First-principles data

step in which adsorbed CCHOH and adsorbed O react to give adsorbed CCHO and adsorbed OH on Ru(0001) by harmonic transition-state theory on rev-vdW-DF2 (remark: this method missed its lab check on barriers) => log₁₀(k1/s⁻¹), forward step, per site with θ = 1 for each adsorbed reactant, T = 200 °C 7.6, log₁₀(k1/s⁻¹), forward step, per site with θ = 1 for each adsorbed reactant, T = 300 °C 8.6, log₁₀(k1/s⁻¹), forward step, per site with θ = 1 for each adsorbed reactant, T = 400 °C 9.4